Crystal, Symmetry, System, Method, Remark, Result, experiment
rhombohedral BiIn3S2Te4, R3m, -, SG4, -, density of states within about 0.2 eV of the Fermi level 0.226 states/eV per atom, -
rhombohedral CaAgSeCl, R-3m, +1.5% biaxial strain in the (0001) plane, optB88-vdW, doubtful: it relaxed to a cell whose proportions differ from the given one's by over 8%, "energy relative to the unstrained cell 1.409 meV/atom; mean in-plane stress, positive in tension 0.675 GPa", -
monoclinic Hg3Al3Sb3SO2, Cm, -, r2SCAN, -, volume 27.0 Å³ per atom, -
tetragonal Rb2MgGeTe4, I-42m, +1.6% biaxial strain in the (100) plane, PBEsol, -, lowest optical phonon at the zone centre (negative if imaginary) 42.64 cm⁻¹, -
wurtsalt ZnZrN2, P3m1, +1.5% biaxial strain in the (0001) plane, HSEsol, -, computed band gap 3.17 eV, -
orthorhombic ordered V3Mo0.5W1.5, Amm2, -, r2SCAN+D3(BJ), -, volume 14.0 Å³ per atom, -
CsAg2CeCl6, R3, on the lattice of CsNa2CeCl6, HSE06, -, computed band gap 3.87 eV, -
tetragonal Mg2Cd2ZnSe5, I-4m2, -, PBEsol, doubtful, mean electronic relative permittivity 6.311; mean lattice thermal conductivity at 300 K 4.812 W/(m K); lattice thermal conductivity across the c axis at 300 K 5.527 W/(m K); mean lattice thermal conductivity at 300 K with a single isotope of each element 4.940 W/(m K); long-wavelength refractive index (mean over directions) 2.512, -
tetragonal ZrTiCl4F2, I4/mmm, -, r2SCAN, -, magnetic moment 0.25 μB per atom, -
tetragonal Ca8LiPd3, P422, -, PBEsol, without LO-TO splitting, highest zone-center phonon 308 cm⁻¹, -
hexagonal Ta4Nb3, P6/mmm, -, r2SCAN, -, density 12.90 g/cm³; mean distance to the nearest neighbour 2.713 Å; lattice constant a 5.213 Å; lattice constant c 5.485 Å; mean distance from Nb to its 4 nearest neighbours 2.607 Å, -
Ca5VO6, C2/m, +1% uniaxial strain along [010], HSE06, not the ground state, lattice constant a 5.759 Å; lattice constant b 10.10 Å; lattice constant c 5.750 Å; density 3.661 g/cm³; mean distance to the nearest neighbour 2.311 Å; shortest distance from V to its first shell of neighbours 2.268 Å, -
LaNbO4, I41/a, "+3% uniaxial strain along [001], other dimensions held", r2SCAN, -, static dielectric constant 16.7, "unstrained LaNbO4 (C2/c): static permittivity 19.3 (ceramic, microwave frequency)"
orthorhombic Cd4SnTe5, Immm, -, PBEsol, -, volume 27.6 Å³ per atom, -
cubic HfNb2O7, Pa-3, -, r2SCAN, -, formation energy -3.08 eV per atom, -
monoclinic BiSbSTeSe, Cm, +2% biaxial strain in the (100) plane, r2SCAN+D3(BJ), -, computed smallest direct gap 0.443 eV, -
cubic Ni7Cu, Fm-3m, on the lattice of Pd7Cu, PBEsol, doubtful, density of states within about 0.2 eV of the Fermi level 1.986 states/eV per atom, -
rhombohedral CaMg3Ge8, R-3m, -, MACE-MPA-0 (machine-learned potential), without LO-TO splitting, highest zone-center phonon 220 cm⁻¹, -
trigonal CuLuSe2, P3m1, -, OFR2, -, volume 25.4 Å³ per atom, -
M'-type YTaO4, -, -1% biaxial strain in the (100) plane, PBEsol, -, "energy relative to the unstrained cell 2.138 meV/atom; mean in-plane stress, positive in tension -2.874 GPa", -
VPtGa, P-62m, -, optB86b-vdW+SOC, -, computed band gap 0.00 eV, -
orthorhombic In3SbP2As2, Amm2, -, r2SCAN, -, volume 28.4 Å³ per atom, -
cubic Cs2PdH6, Fm-3m, -, PBEsol, -, formation energy -0.29 eV per atom, -
Cd4MgZnSe5Te, Cm, "-3% biaxial strain in the (001) plane, other dimensions held", HSE06, without LO-TO splitting, highest zone-center phonon 322 cm⁻¹, -
tetragonal Ga2CS, I-42d, -, PBEsol, -, elastic Debye temperature 488.4 K, -
monoclinic Ca2NbN3, C2/c, -, PBEsol, -, electron effective mass 0.49 electron masses, -
tetragonal NiPtAl2, P4/mmm, on the lattice of RuPtAl2, PBEsol, -, magnetic moment 0.00 μB per atom, -
tetragonal Co4Si, I4/m, -, r2SCAN, -, volume 10.8 Å³ per atom, -
TaMo5, P-3m1, -, HSE06, -, volume 15.8 Å³ per atom, -
tetragonal Cu2InAlSe4, I-4, "+1.5% biaxial strain in the (001) plane, other dimensions held", DD-PBE0, -, computed band gap 1.06 eV, -
monoclinic Ta2CrMn2Co, C2/m, -, r2SCAN, -, lattice constant a 8.049 Å; lattice constant b 4.735 Å; lattice constant c 4.827 Å; density 12.50 g/cm³; mean distance to the nearest neighbour 2.482 Å; β of the conventional cell 122.7 °, -
tetragonal La2Zr2O5Te2, I4/mmm, -, LDA, -, electron effective mass 0.76 electron masses, -